First-principles data

1. Pd2Ag2Al in I4/mmm: EAM (force field) (remark: doubtful: it relaxed to a cell whose proportions differ from the given one's by over 8%) bulk modulus 126 GPa
2. Al4Ni2CoIr in I4mm: HSE06 density of states within about 0.2 eV of the Fermi level 0.330 states/eV per atom
3. PdPtMo, (110) thin film, about 11 Å thick (on the ordered crystal's own axes), with Au for the outermost Pd: r²SCAN density of states within about 0.2 eV of the Fermi level 0.647 states/eV per atom
4. AlIn3Ag4Sr2 in P-4m2, neutral Ag self-interstitial, 30-atom cell: vdW-DF-cx density of states within about 0.4 eV of the Fermi level 0.466 states/eV per atom
5. Al3PdNb2 in P63/mmc, Nb-site Hf, 1 in 12: LDA density of states within about 0.4 eV of the Fermi level 0.510 states/eV per atom
6. PNO in P32, N-site C, 11.1% C: GW (G0W0@r²SCAN) computed widest gap near the Fermi level 3.813 eV, computed gap between filled and empty levels 3.024 eV
7. Ta2AlScO8 in P2/m, Al-site Hg, 1 in 4: HSEsol computed widest gap near the Fermi level 2.283 eV, computed gap between filled and empty levels 1.499 eV, net spin moment of the cell 1 μB, largest spin moment on one atom 0.266 μB
8. (100) Zn3Cu2Sc2 surface in C2/m, 12.5 Å film: LDA (remark: doubtful: it includes the strain energy of another functional's geometry) surface energy 1.87 J/m2
9. GaBi3O6 in P21/c: TASK (remark: doubtful) hole mass (harmonic mean over directions) 1.920 m_e
10. (001) Cu2Pd surface in I4/mmm, 8.9 Å film: HSE06 density of states within about 0.2 eV of the Fermi level 0.227 states/eV per atom
11. (110) RuW8 surface in I4/mmm, 13.3 Å film: LDA computed band gap 0.00 eV
12. (11-20) Sn2HfSc3C2 surface in P3m1, 5.0 Å film: HISS computed band gap 0.00 eV
13. A15 AuV3, Au-site Lu, 1 in 8: PBEsol+DMFT largest lasting moment of a d shell in the paramagnet 0.506 μB, largest instantaneous moment of a d shell 2.001 μB
14. NiBa3O4 in R-3c, Ni-site Ga, 1 in 4: HSE06 (remark: doubtful) computed widest gap near the Fermi level 1.200 eV
15. PdPt3Se8, neutral Pd vacancy defect in a sheet, 48-atom cell: HSE06 height between the outermost atoms 3.625 Å, mean outward shift of the defect site's first shell of neighbours -0.111 Å, largest shift of a host atom 0.637 Å
16. chalcopyrite GaCuS2 in I-42d, Ga-site Sn, 1 in 8: DD-RSH-CAM (remark: doubtful) computed widest gap near the Fermi level 0.901 eV, net spin moment of the cell 0.500 μB, largest spin moment on one atom 0.114 μB [measured: undoped GaCuS2 (chalcopyrite, I-42d): band gap = 2.5 eV (298 K, direct)]
17. (100) Al5P3Sb2 surface in Imm2, 4.1 Å film: r²SCAN electron affinity 3.61 eV
18. (001) Mo2W3Nb surface in Imma, 9.0 Å film: r²SCAN work function 4.65 eV
19. (100) HgLi2SiSe4 surface in I-42m, 14.3 Å film: PBEsol ionization potential 4.95 eV
20. V4InC2Sb in P-6m2: PBEsol+DMFT largest lasting moment of a d shell in the paramagnet 0.263 μB, largest instantaneous moment of a d shell 1.821 μB, mass enhancement of the quasiparticles 1.269
21. (001) ScYAs surface in P4/nmm, 15.5 Å film: r²SCAN+SOC work function 2.49 eV
22. MnTi2Te6 in C2/m: r²SCAN+rVV10 lattice constant a 14.46 Å, lattice constant b 3.828 Å, lattice constant c 9.256 Å, density 6.218 g/cm³, mean distance to the nearest neighbour 2.737 Å, β of the conventional cell 107.2 °
23. CaScNi2Al4 in Amm2, (010) surface, 6.0 Å film: HISS computed band gap 0.00 eV
24. (10-10) Pt5W surface in R32, 5.5 Å film: PET-MAD-S 1.6 (machine-learned potential) surface energy 2.29 J/m2